DFT results

Q: What does transition-state theory on r2SCAN+rVV10 give for Mo(CO)6 adsorbed on a full inhibitor layer of iodoethane (bound by EtI + H* → C2H5* + HI; 4.5 per nm²) on amorphous Al2O3 surface with an OH density of 7.2 nm⁻² (1.11 nm² slab cell, gas phase at 10 Pa) (remark: not checked against measurements; one patch of a glass that a learned potential made; the slab has a lower form; with estimated vibrations)?
A: The log10(equilibrium coverage) of the molecularly adsorbed species at 250 °C, as a fraction of sites and with reactions neglected is -7.3.

Task: estimate the transition-state theory on rev-vdW-DF2//r2SCAN+rVV10 result for isopropoxodimethylaluminium adsorbed on a full inhibitor layer of butanethiol (bound by BuSH → C4H9* + S* + ½ H2; 2.7 per nm²), less one molecule per cell, on clean W(110) (1.48 nm² slab cell, gas phase at 10 Pa) (remark: not checked against measurements; with estimated vibrations).
Answer: log10(equilibrium coverage) of the molecularly adsorbed species at 250 °C, as a fraction of sites and with reactions neglected 0.0

Task: estimate the transition-state theory on rev-vdW-DF2//r2SCAN+rVV10 result for tetrakis(dimethylamido)hafnium adsorbed on a full inhibitor layer of 2,2,6,6-tetramethyl-3,5-heptanedione (enol) (bound by Hthd → C11H19O2* + ½ H2; 1.9 per nm²) on bare Ru(0001) (1.57 nm² cell, gas at 10 Pa) (remark: not checked against measurements; with estimated vibrations).
Answer: log10(equilibrium coverage) of the molecularly adsorbed species at 250 °C, as a fraction of sites and with reactions neglected -10.7

Task: estimate the transition-state theory on rev-vdW-DF2//r2SCAN+rVV10 result for bis(cyclopentadienyl)ruthenium adsorbed on a full inhibitor layer of (dimethylamino)trimethylsilane (bound by SiMe3(NMe2) + H* → SiC3H9* + C2H7N; 2.8 per nm²), less one molecule per cell, on amorphous SiO2 surface with an OH density of 4.1 nm⁻² (1.45 nm² slab cell, gas phase at 10 Pa) (remark: not checked against measurements; one patch of a glass that a learned potential made; the slab has a lower form; with estimated vibrations).
Answer: log10(equilibrium coverage) of the molecularly adsorbed species at 250 °C, as a fraction of sites and with reactions neglected -7.1

Task: estimate the transition-state theory on HSE06-D3(BJ)//r2SCAN+rVV10 result for bis(ethylcyclopentadienyl)ruthenium adsorbed on a full inhibitor layer of butylphosphonic acid (bound by BuPO3H2 + OH* → PC4H10O3* + H2O; 3.3 per nm²), less one molecule per cell, on amorphous HfO2 with 6.7 OH per nm² (1.19 nm² cell, gas at 10 Pa) (remark: not checked against measurements; one patch of a glass that a learned potential made; with estimated vibrations).
Answer: log10(equilibrium coverage) of the molecularly adsorbed species at 250 °C, as a fraction of sites and with reactions neglected -1.1

Q: What does transition-state theory on ωB97M-V//r2SCAN+rVV10 give for H2 adsorbed on a full inhibitor layer of trichloro(propyl)silane (bound by Si(nPr)Cl3 + H* → SiC3H7Cl2* + HCl; 2.6 per nm²) on amorphous Si3N4 with 4.3 NH2 and 4.3 NH per 100 Å² of surface (1.16 nm² slab cell, gas phase at 10 Pa) (remark: r2SCAN+rVV10 missed its lab check on layers' densities and losses; one patch of a glass that a learned potential made; the slab has a lower form)?
A: The log10(equilibrium coverage) of the molecularly adsorbed species at 250 °C, as a fraction of sites and with reactions neglected is -7.6.

Task: estimate the transition-state theory on HSE06-D3(BJ)//r2SCAN+rVV10 result for MoCl5 adsorbed on a full inhibitor layer of aniline (bound by aniline + OH* → C6H6N* + H2O; 2.7 per nm²) on amorphous TiO2 surface with an OH density of 4.1 nm⁻² (1.46 nm² slab cell, gas phase at 10 Pa) (remark: not checked against measurements; its electronic state is in doubt; one patch of a glass that a learned potential made; with estimated vibrations).
Answer: log10(equilibrium coverage) of the molecularly adsorbed species at 400 °C, as a fraction of sites and with reactions neglected -2.5

Task: estimate the transition-state theory on optB88-vdW//r2SCAN+rVV10 result for WCl5 adsorbed on a full inhibitor layer of aniline (bound by aniline → C6H6N* + ½ H2; 4.5 per nm²) on pristine TiN(100) (1.78 nm² slab cell, gas phase at 10 Pa) (remark: not checked against measurements; its electronic state is in doubt; the adsorbed precursor is ionized, so this holds only at about one per cell; with estimated vibrations).
Answer: log10(equilibrium coverage) of the molecularly adsorbed species at 400 °C, as a fraction of sites and with reactions neglected -7.4

Task: estimate the transition-state theory on rev-vdW-DF2//r2SCAN+rVV10 result for trimethylgallium adsorbed on clean Mo(110) (1.12 nm² slab cell, gas phase at 10 Pa) (remark: this method missed its lab check on desorption; a lower, reacted state exists).
Answer: log10(equilibrium coverage) of the molecularly adsorbed species at 250 °C, as a fraction of sites and with reactions neglected -0.1

Q: What does transition-state theory on r2SCAN+rVV10 give for MoO2Br2 adsorbed on amorphous WO3 with 4.1 OH per nm² (a model of tungsten's native oxide) (1.46 nm² cell, gas at 10 Pa) (remark: not checked against measurements; one patch of a glass that a learned potential made)?
A: The log10(equilibrium coverage) of the molecularly adsorbed species at 250 °C, as a fraction of sites and with reactions neglected is -6.6.

Task: estimate the transition-state theory on HSE06-D3(BJ)//r2SCAN+rVV10 result for MoCl5 adsorbed on a full inhibitor layer of butanethiol (bound by BuSH + OH* → C4H9S* + H2O; 3.0 per nm²) on hydroxylated m-ZrO2(-111) with 4.5 bridging OH/nm² (1.33 nm² slab cell, gas phase at 10 Pa) (remark: not checked against measurements; with estimated vibrations).
Answer: log10(equilibrium coverage) of the molecularly adsorbed species at 400 °C, as a fraction of sites and with reactions neglected 0.0

Q: What does transition-state theory on r2SCAN+rVV10 give for triethylaluminium adsorbed on clean Cu(111) (0.88 nm² slab cell, gas phase at 10 Pa) (remark: crowded by its periodic images)?
A: The log10(equilibrium coverage) of the molecularly adsorbed species at 250 °C, as a fraction of sites and with reactions neglected is -0.6.